First-principles data

the second intermediate in the aqueous cleavage of the Si-N bond of Si(OH)3-N(SiH3)2 (a cluster model of silicon nitride) by water (helped by ethylenediamine), 3 further explicit waters, etchant at 1 mol/L, associative path; at this point: adduct by B3LYP-D4/C-PCM => Si-N distance (bond to the leaving group) 2.071 Å
polar orthorhombic (Pca21) HfO₂ with Mg on 9.38% of the cation sites and compensating vacancies on 4.69% of the O sites, stress-free, one quasi-random Hf29Mg3O61 cell, single domain, axis 1 the long one and 3 along the polarization as counted from fluorite by DFT (PBEsol) (remark: not checked against measurements; uncertain, as one strain is very soft) => piezoelectric constant d31 2.8 pm/V, piezoelectric constant d32 -2.8 pm/V, piezoelectric constant d15 4.3 pm/V, piezoelectric constant d24 16.9 pm/V
isolated Ag⁰–Pb⁰ atom pair, lowest electronic state found, the interaction energy over the bare nuclei's repulsion by scalar-relativistic r2SCAN (remark: not checked against measurements) => screening function (0.9 Å apart) 0.00835, screening function (1 Å apart) 0.00590, screening function (1.1 Å apart) 0.00422
dissociation of adsorbed Al(N(CH₃)₂)3F into adsorbed Al(N(CH₃)₂)3 and F on Al-terminated Al₃Ti(110) by rev-vdW-DF2 => Al-F distance in the transition state (breaking bond) 2.34 Å, magnitude of the transition state's imaginary frequency (rigid slab) 87 cm-1, net Bader charge on the adsorbate in the transition state -1.59 e, zero-point correction to the forward barrier -0.08 eV
hexagonal gallium mononitride, complex of manganese replacing gallium and a gallium-site vacancy (Mn_Ga–V_Ga), net spin 1 μB at charge +2 and 2 μB at charge +1 by HISS (remark: the spin is unsure; may be a broken-symmetry spin state; from an extrapolated curve; such barriers missed their lab check, and real ones can be far lower) => classical capture barrier from the configuration-coordinate curves (electron capture at charge +2) 1.75 eV
Rh(111) with adsorbed PH₂ by rev-vdW-DF2 (remark: some starts fell apart, so it may be short-lived) => shortest bond from adsorbate P to surface Rh 2.25 Å, P-H bond length within the adsorbate 1.43 Å
initially bare Cu(100), after adsorbing 15.8 Cl per nm², 1.01 nm² cell by rev-vdW-DF2//r2SCAN+rVV10 (remark: a rebuilt layer, which a real surface needn't reach; r2SCAN+rVV10 missed its lab check on level shifts) => work function 5.85 eV, change in work function from the unmodified surface 1.09 eV
iridium (Ir) in No. 225, in compression along [110], other stresses relaxed by r2SCAN meta-GGA => strain energy (at 0.8% compressive strain) 1.8 meV/atom, strain energy (at 2% compressive strain) 11.7 meV/atom, strain energy (at 4% compressive strain) 50.8 meV/atom, strain energy (at 6% compressive strain) 123.3 meV/atom, strain energy (at 8% compressive strain) 235.3 meV/atom, strain energy (at 10% compressive strain) 394.0 meV/atom